v2-sregTM predicts that HgMgS5Zn3 (space group Imm2) has a directionally averaged hole effective mass (harmonic mean) of 0.494 m0.

GGA-PBEsol gives Ga2MgMnRu4 (space group P4/mmm) (at 2.5 gigapascals) a relative change in volume ΔV/V_0 of -1.160 %.

r²SCAN gives AgCoW2 (space group Pmm2) (at 6 gigapascals) a cell length a of 2.681 Å, a lattice constant b of 4.381 Å, a unit-cell parameter c of 4.854 Å, a ρ_calc of 15.57 g cm⁻³, a mean nearest-neighbour distance of 2.666 Å and a distance from silver to the closest atom in its first coordination shell of 2.659 Å.

r2SCAN+rVV10 predicts that NaNCO (space group Cmcm) has a theoretical min. direct gap of 5.197 eV.

DFT-LDA gives Cl4In2Sn (space group C2/m) a theoretical min. direct gap of 2.033 eV.

revTPSS predicts that Mo3Ta3W2 (space group Pmmm) (remark: doubtful: it includes the strain energy of another functional's geometry) has an E_f of -0.13 eV atom⁻¹.

r²SCAN gives HfMoN2 (space group P-6m2) (-0.75% biaxial strain in the (10-10) plane) a unit-cell parameter c of 10.15 Å, a ρ_calc of 11.45 g cm⁻³, a mean nearest-neighbour distance of 2.185 Å, a distance from nitrogen to the closest atom in its first coordination shell of 2.131 Å, a longest N–neighbour distance in the first coordination sphere of 2.344 Å and a strain perpendicular to the (10-10) plane of 0.902 %.

DFT-LDA predicts that ZnAuAlTe4 (space group I-4) has a DOS within ~0.2 eV of E_F of 0.783 states/eV per atom.

DFT-LDA predicts that BeHg3S4 (space group P-43m) has an E_f of -0.47 eV atom⁻¹.

OFR2 gives MnPd2Sn (space group Fm-3m) an E_f of -0.41 eV atom⁻¹.

GGA-PBEsol gives rock-salt BaO (space group Fm-3m) a directionally averaged hole effective mass (harmonic mean) of 0.962 m0, a G_Hill of 38.50 GPa, an E_VRH of 99.20 GPa, an elastic stiffness c11 of 138.2 GPa and an elastic stiffness c12 of 48.14 GPa. As measured, it has a shear modulus of 36 GPa (cubic, single crystal, 298 K, Hill average from single-crystal moduli), a C11 of 125.7 GPa (single crystal, 293 K, ultrasonic) and a C12 of 50 GPa.

r2SCAN+D3(BJ) predicts that urea phase IV (CH4N2O) (at 0.5 gigapascals) has a volume per atom of 7.8 Å3/atom.

SevenNet-0 (machine-learned potential) gives Co3CuPt2 (space group C2/m) an E_f of -0.06 eV atom⁻¹.

PET-OMat-S (machine-learned potential) gives Co2Mn2Ni6PdPt5 (space group Fmm2) a lowest ω_opt(Γ) (< 0 if imaginary) of 59.63 cm⁻¹.

vdW-DF gives Al6TiW2 (space group C222) (at 12 gigapascals) a DOS within ~0.2 eV of E_F of 0.775 states/eV per atom.

HSE gives CsInMo2O8 (space group P-3m1) a theoretical min. direct gap of 5.873 eV.

PET-OMat-S (machine-learned potential) predicts that Au2Ba2SeTe2 (space group C2/m) has an E_f of -1.07 eV atom⁻¹.

PET-OMat-S (machine-learned potential) gives P4Sn3 (space group P-43m) a longitudinal sound velocity v_l (polycrystalline) of 4.140 km s⁻¹, a polycrystalline transverse sound velocity of 2.483 km s⁻¹ and a θ_D^el of 276.8 K.

PBEsol+U predicts that F6MgMnRb2 (space group P4/mmm) ((001) biaxial strain, ε_∥ = +1.5%, ε_⊥ = 0) (remark: not the ground state) has a net magnetization of 0.50 μ_B/atom.

r²SCAN gives Ca2BiPO6 (space group Cmc21) an E_f of -2.75 eV atom⁻¹.

PET-OMat-S (machine-learned potential) predicts that Ca6Cd2N (space group Fm-3m) has a compression modulus of 29 GPa.

MACE-MPA-0 (machine-learned potential) gives SrCuO6I (space group P-31m) a G_Hill of 14.79 GPa, an E_VRH of 40.87 GPa, a maximum phonon frequency at Γ (simulation cell) of 512.1 cm⁻¹, a relative energy vs. P312 ordering of 346.1 meV/atom, a polycrystalline Poisson's ratio ν (Hill average) of 0.381 and a longitudinal sound velocity v_l (polycrystalline) of 4.144 km s⁻¹.

PET-OMat-S (machine-learned potential) predicts that GeLi2Se3 (space group Imm2) has a volume per atom of 24.3 Å3/atom.

DFT-LDA gives CrRbSe2 (space group R-3m) (up-up-down-down magnetic structure) a largest local magnetic moment (spin contribution) of 2.852 μ_B and a magnetic energy difference ΔE vs. the FM-start calculation of 60.33 meV per Cr atom.

EAM (force field) predicts that Cu3FeTi4 (space group P4/mmm) has a G_Hill of 40.73 GPa, an E_VRH of 109.8 GPa, an elastic stiffness c11 of 136.9 GPa, an elastic stiffness c12 of 112.3 GPa, an elastic stiffness c13 of 112.8 GPa and an elastic stiffness c33 of 136.2 GPa.

r²SCAN predicts that Ag2Se3Sn (space group Cmc21) (-3% (001) biaxial strain) has a cell length a of 12.41 Å, a lattice constant b of 7.221 Å, a unit-cell parameter c of 7.243 Å, a ρ_calc of 5.848 g cm⁻³, a mean nearest-neighbour distance of 2.544 Å and a distance from silver to the closest atom in its first coordination shell of 2.585 Å. As measured, Ag2Se3Sn (cubic) has a density of 7.05 g/cm³ (synthesized at 6.5 GPa and 1000 C, X-ray density).

GGA-PBEsol gives ScSi2 (space group P6/mmm) a DOS within ~0.2 eV of E_F of 0.577 states/eV per atom, an average Fermi velocity of 6.387 10⁵ m/s and a relative energy vs. the Cmcm polymorph of 161.8 meV/atom.

HSE predicts that O3Sc2 (space group Pbca) (+3.6% (100) biaxial strain) has a longest O–neighbour distance in the first coordination sphere of 2.306 Å and a strain perpendicular to the (100) plane of -2.697 %.

GGA-PBEsol gives LaBiIn2O6 (space group Pmn21) (+1% biaxial strain in the (010) plane) a longest O–neighbour distance in the first coordination sphere of 2.546 Å and a strain perpendicular to the (010) plane of -1.016 %.

r²SCAN predicts that NiPt2Zn (space group Pmmm) (AFM stacking of FM (010) layers) has a DOS within ~0.4 eV of E_F of 0.723 states/eV per atom, a largest local magnetic moment (spin contribution) of 0.974 μ_B and an energy with respect to the ferromagnetically initialized state of 35.75 meV per Ni atom.

MS1 gives Pt2SnZr (space group P42/mmc) a DOS within ~0.4 eV of E_F of 0.556 states/eV per atom.

r²SCAN gives ScCu2O4 (space group I41/a) a cell length a of 5.443 Å, a unit-cell parameter c of 9.372 Å, a ρ_calc of 5.646 g cm⁻³ and a mean nearest-neighbour distance of 1.917 Å.